α-cristobalite SiO2(101) with 4.9 single silanols per nm², reaction O-H* + O-AlMe2* → (O)2AlMe* + CH4 (later ligand exchange; following O-H* + AlMe3 → O-AlMe2* + CH4; the grafted Al is bonded to one O and one OH of the surface), 1.63 nm² cell by transition-state theory on rev-vdW-DF2//r2SCAN+rVV10 (remark: r2SCAN+rVV10 missed its lab check on barriers) -> common logarithm of the barrier-crossing rate coefficient in s⁻¹ at 100 °C 7.3, common logarithm of the barrier-crossing rate coefficient in s⁻¹ at 200 °C 8.6, common logarithm of the barrier-crossing rate coefficient in s⁻¹ at 300 °C 9.5, common logarithm of the barrier-crossing rate coefficient in s⁻¹ at 400 °C 10.1